First-principles data

We ran r2SCAN meta-GGA on Cs2TlTaS4 (Cmc21) and found that its volumetric mass density is 4.67 g/cc, its energy relative to competing phases is 29 meV per atom and its cohesive energy is 4.18 eV atom⁻¹. When K11Cd2Sb5 (P-1) is calculated with HSE06 hybrid DFT, the calculated min. direct gap is 1.23 eV. When Rb2Ba2Ir2O9 (P-3m1) is calculated with r2SCAN meta-GGA, the largest atom-resolved magnetic moment is 0.95 Bohr magnetons, the μ_0M is 0.00 T and the lowest energy among non-FM spin configurations, referenced to FM is -142 meV per magnetic atom. We ran r2SCAN meta-GGA on Ti8W3Rh5 (Pm-3m) and found that its volumetric mass density is 10.03 g/cc, its energy relative to competing phases is 8 meV per atom and its DOS at E_F is 0.295 per eV per atom. When Re5Os2B4 (R-3m) is calculated with r2SCAN meta-GGA, the formation energy is -0.21 eV atom⁻¹. We ran HSEsol on SrMgZnN2 (Pnma) and found that its calculated min. direct gap is 2.67 eV, its volumetric mass density is 5.20 g/cc and its energy relative to competing phases is 88 meV per atom. We ran r2SCAN meta-GGA on LuAgIn (P-62m) (no spin) and found that its formation energy is -0.43 eV atom⁻¹. When ordered Mg1.5Cd1.5Bi2 (P-4m2) is calculated with r2SCAN meta-GGA, the magnetic moment per atom is 0.00 μB/atom. When ScBeSi (P-6m2) is calculated with derived from the RPA on formation and cohesion (on PBEsol's orbitals), the RPA heat of formation per unit mass is 2.122 kJ/g. We ran HSE06 hybrid DFT on Li6NI2Cl (I4/m) and found that its calculated min. direct gap is 3.73 eV. We ran r2SCAN+U+rVV10 on Co2WCl7 (P2/c) and found that its magnetic moment per atom is 0.90 μB/atom. We ran HSE06 hybrid DFT on Na4Au2O (I4/mmm) and found that its calculated E_g is 1.79 eV.